## AlN(0001) covered with ¾ F per top-layer Al, recoil ejection of AlF2 from the surface, 18.94 eV outward normal kick, whole AlF2 moiety with shared ligands, anchored by 3 Al-N and 2 F-Al bonds, Al 1.69 Å below the highest atom, 1.00 nm² cell, 0 K, 1 trajectory
r2SCAN molecular dynamics results
m(AlF2) within the atomic spheres at t = 7.31 fs: 0.00 μB
m(AlF2) within the atomic spheres at t = 15.2 fs: 0.00 μB
m(AlF2) within the atomic spheres at t = 23.63 fs: 0.00 μB
m(AlF2) within the atomic spheres at t = 35.3 fs: 0.00 μB
m(AlF2) within the atomic spheres at t = 47.17 fs: 0.00 μB
m(AlF2) within the atomic spheres at t = 60.28 fs: 0.00 μB